DFT results

Formula, Symmetry, System, Method, Remark, Result, expt.
PbBi2Se4, R-3m, -, HSE06, without spin-orbit coupling, calculated band gap 0.8 eV, band gap = 0.32 eV
MgHgTe2, I-42d, "temperature: 600, bands: hse06, carriers: electrons, doping: 19", "strained cells' levels (r2SCAN, without spin-orbit coupling)", -, CBM deformation potential E_def 4.3 eV, -
InNTi2 MAX phase, -, -, r2SCAN, -, "electrical resistivity of a square nanowire 8 nm wide at 300 K (r2SCAN, with any SOC correction) 54.0 μΩ·cm; Drude relaxation time at 300 K (r2SCAN, with any spin-orbit correction) 12.6 fs; r2SCAN Ziman electron-phonon resistivity at 77 K, SOC-corrected where applicable 2.90 μΩ·cm; Drude plasma frequency from r2SCAN, SOC-corrected where applicable 3.40 eV; phonon-limited TCR at 300 K (r2SCAN, including any SOC correction) 0.424 % per K; resistivity anisotropy ρ_max/ρ_min (r2SCAN, with any spin-orbit correction) 1.09", -
InSbTe3, R3m, -, r2SCAN+rVV10, -, mean atomic volume 32 Å^3/atom, -